Computed values

DFT (r2SCAN) predicts that SrAuSi (#198) has an Au 5d orbital occupancy per atom of 9.6, a band center ε_5d − EF of occupied Au states of -5.42 eV, a Si 3p orbital occupancy per atom of 3.6 and a band center ε_3p − EF of occupied Si states of -2.67 eV. r²SCAN+rVV10 gives CuNb4C2S4 (P3m1) a real part of the relative permittivity at 633 nm of 11 and an optical dielectric constant (imaginary part, 633 nm) of 11. DFT (r2SCAN) gives Fe2Pd6Ga (#12) a g(EF) of 0.47 per eV per atom. DFT (r2SCAN) gives CrAl5 (R-3c) an ε″ (interband, 0.5 eV) of 57, an ε″ (interband, 0.75 eV) of 45, an ε″ (interband, 1 eV) of 43, an ε″ (interband, 1.25 eV) of 50, an ε″ (interband, 1.5 eV) of 50 and an ε″ (interband, 2 eV) of 41. r²SCAN shifted to the HSE06 gap predicts that Na2AmAtO6 (#148) has a refractive index in the long-wavelength limit of 2.74, an ion-clamped dielectric constant of 7.49, a refractive index at 589 nm of 3.67, an optical birefringence (λ → ∞) of 0.137, a refractive-index anisotropy at 589 nm of 1.128 and a direct-transition absorption onset at α = 1 × 10⁴ cm⁻¹ of 1.74 eV. r²SCAN+rVV10 gives MgBi2 (Cmcm) a mean Bader effective charge QB of Mg of 1.45 e and a mean Bader effective charge QB of Bi of -0.73 e. r²SCAN+rVV10 gives FrAuUSe3 (#63) a NN Au–Se separation of 2.56 angstrom, a NN U–Se separation of 2.86 angstrom and a NN Fr–Se separation of 3.68 angstrom. r²SCAN shifted to the HSE06 gap predicts that Ag3TaF8 (C2/c) has a direct-transition absorption onset at α = 1 × 10⁴ cm⁻¹ of 4.98 eV, a calculated onset energy in excess of the band gap Eg of 0.78 eV, a direct-transition absorption onset at α = 10 × 10⁴ cm⁻¹ of 5.46 eV, a direct-transition absorption coefficient α(589 nm) of 0.00 per μm and an ideal solar cell efficiency for a 0.5 μm thick absorber with direct absorption only of 0.0 %. DFT (r2SCAN) gives V4MoS8 (P63/mmc) a compression modulus of 78 GPa. DFT (r2SCAN) gives EuCmV2O8 (#119) a formation energy from the elements of -3.07 eV per atom. DFT (r2SCAN) gives indium orthophosphate (#62) a Pugh's ductility index (B/G) of 1.88, a compressional wave velocity of 6.17 km/s, a S-wave velocity VS of 3.44 km/s, a Debye velocity of 3.84 km/s, a Debye temperature θD of 493 K and an amorphous limit of the lattice thermal conductivity of 1.4 W/m-K. DFT (r2SCAN) gives AgAu4Zn4 (I4/m) a Drude plasma frequency of 7.44 eV, an rms Fermi velocity ⟨v_F²⟩^(1/2) of 11.5 ×10⁵ m/s, a λ × ρ0 of 10.8 ×10⁻¹⁶ Ω m², a lowest plasma frequency ωp of 7.41 eV, a largest principal plasma frequency of 7.45 eV and a ρλ along the most favorable axis of 10.8 ×10⁻¹⁶ Ω m². r²SCAN + SOC predicts that CuCr4VSe8 (#216) has an orbital magnetic moment of copper with spins along the a axis of 0.008 μ_B, an orbital magnetic moment of chromium with spins along the a axis of -0.005 μ_B and an orbital magnetic moment of vanadium with spins along the a axis of -0.032 μ_B. DFT (r2SCAN) predicts that VRhZn (#129) has a reflectance at a wavelength of 450 nm of 60 %, a reflectance at a wavelength of 550 nm of 60 %, a reflectance at a wavelength of 633 nm of 63 % and a reflectance at a wavelength of 650 nm of 63 %. DFT (r2SCAN) predicts that Sc3SiSe2 (Immm) has a resistivity × MFP, worst axis of 23.8 ×10⁻¹⁶ Ω m². DFT (r2SCAN) gives CaNi6Cu6 (#71) an ε″ (interband, 0.5 eV) of 86, an ε″ (interband, 0.75 eV) of 54, an ε″ (interband, 1 eV) of 36, an ε″ (interband, 1.25 eV) of 30, an ε″ (interband, 1.5 eV) of 24 and an ε″ (interband, 2 eV) of 17.